Computed values

Crystal, Symmetry, System, Theory, Remark, Result
CuAl, C2/m, "off-center substitutional F at the Al site, the 4i Al position whose shortest interatomic distance is 2.50 Å, to Cu, lattice parameter β = 125°", PBEsol, not checked against measurements, "E_f − E_f,min for F sites, Cu-rich limit bounded by zero native defect formation energy 0.84 eV; E_f − E_f,min for F sites, Al-rich limit bounded by zero native defect formation energy 1.77 eV; defect formation energy relative to the lowest-energy F site, with chemical potentials halfway between their extremes 1.30 eV"
TiSi₂, Cmcm, "off-center substitutional F at the Si site, Si (4c), 1NN: Si, 2.51 Å", PBEsol, not checked against measurements, "E_f − E_f,min for F sites, Ti-rich limit bounded by zero native defect formation energy 0.20 eV; E_f − E_f,min for F sites, Si-rich limit bounded by zero native defect formation energy 1.32 eV; defect formation energy relative to the lowest-energy F site, with chemical potentials halfway between their extremes 0.20 eV"
RhAl, Pm3̄m, F at an interstitial site, RPBE, not checked against measurements, "E_f − E_f,min for F sites, Rh-rich limit bounded by zero native defect formation energy 1.35 eV; E_f − E_f,min for F sites, Al-rich limit bounded by zero native defect formation energy 2.58 eV; defect formation energy relative to the lowest-energy F site, with chemical potentials halfway between their extremes 1.82 eV"
ZrSi₂, Cmcm, "off-center substitutional F at the Si site, Si (4c), 1NN: Si, 2.60 Å", r²SCAN, not checked against measurements, "E_f − E_f,min for F sites, Zr-rich limit bounded by zero native defect formation energy 0.10 eV; E_f − E_f,min for F sites, Si-rich limit bounded by zero native defect formation energy 1.10 eV; defect formation energy relative to the lowest-energy F site, with chemical potentials halfway between their extremes 0.10 eV"